Calculated properties

crystal & space group & system & theory & remark & result \\
\hline
barium hexaselenohypodiphosphate & P2₁/c & O at the Se position, Wyckoff position 4e at (0.15, 0.2, 0.96) & r²SCAN+rVV10 with HSE06 band edges & further charges may be stable & (+1/0) level relative to the valence band maximum 0.16 eV; (+1/0) level's depth below the conduction band minimum 2.97 eV \\
Ra₂B₅O₉I & Pnn2 & missing O atom, 4c (0.23, 0.3, 0.05) & DD-RSH-CAM & further charges may be stable & (+2/0) level relative to the valence band maximum 4.41 eV; (+2/0) level's depth below the conduction band minimum 2.43 eV \\
α-arsenic selenide & - & Sn at the As position, Wyckoff position 4e at (0.37, 0.2, 0.76) & HSE & - & (+1/0) level relative to the valence band maximum 0.75 eV; (+1/0) level's depth below the conduction band minimum 1.32 eV; (0/-1) level relative to the valence band maximum 0.84 eV; (0/-1) level's depth below the conduction band minimum 1.23 eV \\
zinc zirconium niobium oxide (ZnZrNb₂O₈) & P2 & vanadium at the Zr position & HSE & - & (+1/0) level relative to the valence band maximum 1.84 eV; (+1/0) level's depth below the conduction band minimum 3.01 eV; (0/-1) level relative to the valence band maximum 2.52 eV; (0/-1) level's depth below the conduction band minimum 2.33 eV; (-1/-2) level relative to the valence band maximum 4.17 eV; (-1/-2) level's depth below the conduction band minimum 0.69 eV \\
silver bismuth cadmium oxide (Ag₃BiCd₂O₆) & C2/m & Ag-on-Cd antisite defect & r²SCAN with HSE06 band edges & - & (+1/0) level relative to the valence band maximum 0.59 eV; (+1/0) level's depth below the conduction band minimum 0.16 eV \\
platinum tin sulfide (Pt₂SnS₆) & C2/m & Sm at the Pt position & r²SCAN+rVV10 with HSE06 band edges & further charges may be stable; 4f levels left out & (0/-1) level relative to the valence band maximum 0.50 eV; (0/-1) level's depth below the conduction band minimum 1.43 eV \\
yttrium aluminum garnet (Y₃Al₅O₁₂) & - & Al-on-Y antisite defect & HSE & - & (+2/+1) level relative to the valence band maximum 0.34 eV; (+2/+1) level's depth below the conduction band minimum 5.91 eV; (+1/0) level relative to the valence band maximum 0.86 eV; (+1/0) level's depth below the conduction band minimum 5.39 eV \\
rhombohedral YOF & R-3m & interstitial Mo & r²SCAN with HSE06 band edges & further charges may be stable & (+6/+5) level relative to the valence band maximum 0.81 eV; (+6/+5) level's depth below the conduction band minimum 5.83 eV; (+5/+4) level relative to the valence band maximum 0.90 eV; (+5/+4) level's depth below the conduction band minimum 5.74 eV; (+4/+3) level relative to the valence band maximum 1.90 eV; (+4/+3) level's depth below the conduction band minimum 4.74 eV \\